{"compound": "gaseous Ti(OtBu)3⁻", "system": "singlet, anion of: tris(tert-butoxo)titanium", "method": "B2GP-PLYP-D3(BJ)//ωB97X-D3(BJ)", "singlet–triplet electronic energy gap (ET − ES) [eV]": 0.33}
{"compound": "gaseous TaCl2(OH)", "system": "name: dichloro(hydroxo)tantalum", "method": "PBE0-D3(BJ)//ωB97X-D3(BJ)", "remark": "a ground state's spin is unsure", "singlet–triplet electronic energy gap (ET − ES) [eV]": 0.00}
{"compound": "gaseous PtF3⁻", "system": "singlet, anion of: platinum trifluoride", "method": "ωB97M-V//ωB97X-D3(BJ)", "singlet–triplet electronic energy gap (ET − ES) [eV]": 0.39}
{"compound": "gaseous ScCl2⁻", "system": "singlet, anion of: scandium dichloride", "method": "B2GP-PLYP-D3(BJ)//ωB97X-D3(BJ)", "singlet–triplet electronic energy gap (ET − ES) [eV]": 0.38}